Computed values

crystal & case & functional & remark & adsorption energy (negative if bound) [eV] \\
\hline
HfCl4 adsorbed on dried amorphous SiO2, with strained, exposed Si and 1.4 free OH per nm² & coverage 0.69 per nm², intact & RPA@PBEsol//r2SCAN+rVV10 & not checked against measurements; one small patch, and a learned potential made the glass; the surface is metastable, as it has a lower form; at best metastable, as a reacted form is lower in r2SCAN+rVV10 & -1.02 \\